First-principles data

We ran r2SCAN+rVV10 on a vacuum-separated ZrO$_2$ (100) slab containing 6 cation planes and constructed from the antipolar orthorhombic structure (space group Pbca) (indexed on a 10.1 × 5.3 × 5.1 Å cell, 1×2 cell, bare) (remark: not checked against measurements) and found that its mean bond length in cation plane 1 from each surface, averaged over both sides is 2.088 angstrom, its mean bond length in cation plane 2 from each surface, averaged over both sides is 2.147 angstrom and its mean bond length in cation plane 3 from each surface, averaged over both sides is 2.153 angstrom.
We ran r2SCAN+rVV10 on an isolated slab with 4 metal-atom layers built from bulk P42/nmc Hf$_{0.5}$Zr$_{0.5}$O$_2$ in the (110) orientation (indexed on a 3.6 × 3.6 × 5.2 Å cell, Hf and Zr in alternate planes, bare, held to its symmetry) (remark: not checked against measurements; keeps its phase only while its symmetry is held) and found that its mean bond length in cation plane 1 from each surface, averaged over both sides is 2.078 angstrom and its mean bond length in cation plane 2 from each surface, averaged over both sides is 2.141 angstrom.
We ran r2SCAN+rVV10 on Pmn21-HfO$_2$ (polar orthorhombic) as a freestanding (110) slab 4 cation layers thick (indexed on a 3.4 × 5.1 × 3.8 Å cell, bare) (remark: not checked against measurements) and found that its mean bond length in cation plane 1 from each surface, averaged over both sides is 2.114 angstrom and its mean bond length in cation plane 2 from each surface, averaged over both sides is 2.127 angstrom.